* gaseous IrHCl3⁺, singlet, cation of: trichlorohydridoiridium: ωB97X-D3(BJ) energy of zero-point vibrations 0.348 eV, lowest harmonic vibrational frequency 117 cm⁻¹, ω<sub>max</sub> (harmonic) 2508 cm⁻¹
* HfOsSi (Ima2), r2SCAN structure, axes c < a < b: r²SCAN product of bulk resistivity and electron mean free path for current along a, with constant mean free path 17.5 ×10⁻¹⁶ Ω m², ρλ along the b axis at constant λ 70.7 ×10⁻¹⁶ Ω m², (ρ₀λ)_c, constant mean free path 53.5 ×10⁻¹⁶ Ω m², constant-mean-free-path ρλ (harmonic mean over the three principal axes) 33.4 ×10⁻¹⁶ Ω m²
* a-InGaZnO (In:Ga:Zn = 4:1:1), In atom (bonded to 5 O and 1 H; to 6 O without the defect; 2.01 Å from the defect) at interstitial H (charge -1; as H on metal; nearest metals In at 1.8 Å, In at 2.0 Å, In at 2.9 Å, In at 3.0 Å and Ga at 3.0 Å): r²SCAN (remark: such values missed their lab check, which had only other elements; a learned potential made the glass; usually not the lowest form at this charge; the sign means little, as η is near 1) C_Q(¹¹⁵In) -160 MHz, η (EFG) 0.91
* gas-phase fragmentation of precursor ion [CF<sub>3</sub>CH<sub>2</sub>OH]⁺ to rearranged product ion [OCH<sub>2</sub>CF<sub>3</sub>]⁺ by neutral loss of H, parent molecule: 2,2,2-trifluoroethanol: ωB97M-V//ωB97X-D3(BJ) (remark: not checked against measurements) E<sub>diss</sub> at 0 K 1.31 eV
* amorphous SiO<sub>2</sub> after drying, with exposed, strained Si and a free OH coverage of 1.4 per nm², reaction HfCl4 → HfCl3* + Cl* at a full inhibitor layer of butanethiol (bound by BuSH → C4H9S* + H*; 0.7 per nm²), 1.45 nm² cell, gas at 10 Pa: transition-state theory on rev-vdW-DF2//r2SCAN+rVV10 (remark: not checked against measurements; from a constrained structure, not a true saddle; one patch of a glass that a learned potential made; the slab has a lower form; with estimated vibrations) log10 of the first-order rate constant for reaction of the adsorbed species, in s⁻¹, at 250 °C 12.0
* zinc-blende SiGe (F-43m), vacancy of Ge, an ordered alloy, net spin 1 μB at charge -1 and 2 μB at charge -2: DD-r2SCAN (remark: the same atoms are lower as another defect; the spin is unsure; such values missed their lab check) vertical photoluminescence energy for electron capture at charge -1 0.15 eV, vertical optical ionization energy, electron to the conduction band, initial charge state -2 0.48 eV, vertical emission energy for recombination of a valence band hole with the defect in charge state -2 0.62 eV, vertical optical transition energy for hole ionization at q = -1 0.94 eV
* bare W(110) surface, ordered monolayer of the phosphonic acid C6H7O3P (R-PO(OH)2 → RPO3H* + ½ H2, R = phenyl), 4.72 molecules per nm², 2 per cell: optB88-vdW on rev-vdW-DF2 geometries (remark: not checked against measurements; noisy by about 0.05 eV) WF of the uncoated surface 5.05 eV
* the gas-phase dissociative electron attachment e⁻ + Hf(EtCp)(NMe2) → Hf(NMe2) + EtCp⁻: B2GP-PLYP-D3(BJ)//ωB97X-D3(BJ) (remark: not checked against measurements) 0 K thermochemical threshold energy 2.50 eV
* reaction H2O* + O* → 2 OH* on Si-terminated C54-TiSi2(111): rev-vdW-DF2 (remark: not checked against measurements) reaction energy with each species adsorbed separately -0.25 eV
* NH adsorbate on non-crystalline Al<sub>2</sub>O<sub>3</sub> with an areal density of 7.2 OH groups per nm², coverage 0.90 per nm², intact: r2SCAN+rVV10 (remark: not checked against measurements; one small patch, and a learned potential made the glass; the surface is metastable, as it has a lower form; at best metastable, as a reacted form is lower in r2SCAN+rVV10; a bond of the surface opens) E<sub>ad</sub> (negative values indicate attraction to the surface) -1.30 eV
* one Br atom on free-standing monolayer h-BN with a divacancy: RPBE-D3(0) on r2SCAN+rVV10 geometries (remark: r2SCAN+rVV10 missed the one such barrier measured; bonds of the sheet break open; partly strain, at r2SCAN+rVV10's lattice constant) energy of the penetration transition state with respect to the isolated atom -2.10 eV, energy relative to ½ Br2 (at the transition state for passing through) -0.98 eV, energy relative to an adatom on the pristine sheet (at the transition state for passing through) -1.62 eV
* molybdenum disilicide (I4/mmm), randomly placed Si atoms on Mo sites, 5.8 per 100 lattice sites, or 17% of the Mo sites, atoms at rest, averaged over directions: PBEsol + Kubo-Greenwood (remark: not checked against measurements; the true value may be far higher, owing to localization; the host has few or slow carriers, so it may be off severalfold) residual (zero-temperature) resistivity 320 μΩ cm, residual electrical resistivity normalized by defect concentration 55 μΩ cm per % of sites
* amorphous InGaZnO<sub>4</sub> quenched at 270 K/ps, H atom (neighbours In at 1.85 Å (which has 4 O), Ga at 1.93 Å (4 O); nearest O at 2.53 and 2.58 Å) at an O vacancy holding one H (charge -1; as H on metal; the missing O was bonded to 2 In and 1 Ga; nearest metals Ga at 1.6 Å, In at 2.1 Å, In at 2.7 Å, Ga at 3.5 Å and Ga at 3.6 Å): r²SCAN (remark: such values missed their lab check, which had only other elements; a learned potential made the glass; it may ionize in a larger cell; metals trap two of the electrons, and in HSE06 such forms are almost never as stable as charge +1) nuclear quadrupole coupling constant C_Q of ²H 0.050 MHz, η (EFG) 0.27
* model 3 of the SiO<sub>2</sub>/Si(001) interface, Si atom (bonded to 1 H at 1.59 Å and 3 Si at 2.33 to 2.34 Å; bonded to the added H; 8.6 Å into the Si from the interface) at interstitial H (charge +1; 8.3 Å into the Si from the interface) in a stack: HSE06 ΔSCF (remark: atoms' shifts narrowly missed their lab check; one small model of the interface; the frozen core made Si's shifts 12% too large in test molecules) Si 2p BE shift (zero at the mean line inside defect-free Si) 1.14 eV
* *SiClI → *SiI + *Cl on t-WSi<sub>2</sub>(112) (tetragonal phase, Si-terminated): r2SCAN+rVV10//rev-vdW-DF2 (remark: the same calculation in rev-vdW-DF2 missed its lab check) energy barrier for the surface reaction from the adsorbed initial state 0.36 eV
* rhombohedral LAO, aluminum-site ruthenium: r²SCAN shortest Ru–O bond length, q = 0 2.00 Å, displacement of Ru from the lattice site in charge state 0 0.00 Å, shortest Ru–O bond length, q = -1 2.05 Å, displacement of Ru from the lattice site in charge state -1 0.00 Å
* the reactant complex of the gas-phase protolysis SiHCl3 + HN(CH3)2 → SiCl3N(CH3)2 + H2, singlet: ωB97X-D3(BJ) entropy difference ΔS vs. free reactants (298 K, 1 bar) -165.4 J/(mol K), sum of Hirshfeld atomic charges Σq over the fragment from reactant 1 -0.25 e
* Hf(OMe)4 adsorbed on TiN(111), with a full layer of O in the places of the next N, coverage 1.08 per nm², intact: r2SCAN+rVV10 (remark: an idealized termination; at best metastable, as a reacted form is lower in r2SCAN+rVV10; a bond of the surface opens) shortest bond from adsorbate Hf to surface O 2.32 Å, shortest bond from adsorbate O to surface Ti 1.87 Å, largest adsorption-induced change in Hf-O bond length 0.308 Å, largest adsorption-induced change in C-O bond length 0.043 Å
* gaseous SF5Br, name: bromopentafluorosulfur: PBE0-D3(BJ)//ωB97X-D3(BJ) (remark: not checked against measurements) first vertical ionization energy 11.55 eV, vertical electron affinity (VEA) 1.37 eV, adiabatic electron affinity (AEA) 2.98 eV, VDE of the anion 4.34 eV
* SiHMe3 adsorbed on bare cubic TaN(100), distorted, coverage 0.65 per nm², intact: vdW-DF2 (remark: the thin slab distorts; the surface is metastable, as it has a lower form; at best metastable, as a reacted form is lower in r2SCAN+rVV10) shortest bond from adsorbate H to surface Ta 2.06 Å
* single hydrogen atom at an oxygen vacancy site in amorphous In-Ga-Zn oxide, cation ratio In:Ga:Zn = 1:4:1, mean over sites: DD-PBE0 (remark: a learned potential made the glass; not checked against measurements; some of its traps are shallow in r2SCAN, and may ionise in a larger cell) (+/-) transition level below the conduction band -0.06 eV, position of the +1/-1 charge-state transition below the conduction band bottom, once each charge state has taken any downhill hop -0.13 eV
* gas-phase DEA reaction CHF<sub>2</sub>OCH<sub>3</sub> + e⁻ → CHF<sub>2</sub>OCH<sub>2</sub>⁻ + H, parent molecule: difluoromethyl methyl ether: r2SCAN-D4//ωB97X-D3(BJ) (remark: not checked against measurements) 0 K thermochemical threshold energy 3.44 eV
* Cu lattice-matched in-plane to an Pd(110) substrate, 2 monolayers: r2SCAN+rVV10 (remark: the program warned about an electronic state; the slab's magnetism may be an artefact) WF 4.26 eV, shortest distance between the first layer and substrate Pd atoms 2.69 Å, mean Bader charge per first-layer atom 0.13 e, magnitude of the Hirshfeld spin population N↑ − N↓ per atom in the top layer 0.01 μB, ε<sub>d</sub> − E<sub>F</sub> (top layer) -2.00 eV
* gas-phase insertion reaction of SiF<sub>2</sub> with SiH<sub>2</sub>Cl<sub>2</sub> giving SiH<sub>2</sub>ClSiClF<sub>2</sub>: ωB97X-D3(BJ) reacting Si-Cl bond length in reactant 1 2.04 Å, Si–Cl Mayer bond order in the first reactant (reacting bond) 1.18, Si partial charge in the first reactant (Hirshfeld scheme) 0.35 e